{"compound": "TiSOCl6", "space_group": "P-1, #2", "system": "-1% biaxial strain parallel to (001)", "method": "r²SCAN+D3(BJ)", "remark": "doubtful", "electron effective mass [m0]": 3.00}
{"compound": "CsInSnF6", "space_group": "P312", "method": "SevenNet-l3i5 (machine-learned potential)", "c11 [GPa]": 24.64, "c12 [GPa]": 39.61, "c13 [GPa]": 11.63, "c33 [GPa]": 12.79, "c44 [GPa]": 5.35}
{"compound": "KHBr2", "space_group": "R-3m", "method": "DFT-HSE06", "electron effective mass [m0]": 0.44}
{"compound": "In3AlP3As", "space_group": "P3m1, #156", "system": "-1.5% biaxial strain parallel to (0001)", "method": "DD-r²SCANH", "computed lowest direct band-gap energy E_dir [eV]": 1.490}
{"compound": "PdPtSi2", "space_group": "P4mm", "system": "+1% uniaxial strain along [100], other dimensions held", "method": "DFT (LDA)", "density of electronic states g(E) within roughly 0.2 eV on either side of the Fermi level [states/eV per atom]": 0.209, "avg. Fermi velocity vF [10⁵ m/s]": 7.123}
{"compound": "ordered Ba0.8Ca0.2O", "space_group": "I4/m, #87", "method": "DFT-PBEsol", "remark": "without LO-TO splitting", "ω_max(Γ) [cm^-1]": 326}
{"compound": "RuCo3Ni4Ge4", "space_group": "P3m1", "method": "rMS-RPBEl", "remark": "doubtful: it includes the strain energy of another functional's geometry", "heat of formation [eV/atom]": -0.19}
{"compound": "HoNi4C4", "space_group": "P42/nmc", "method": "DFT-PBE", "heat of formation [eV/atom]": 0.19}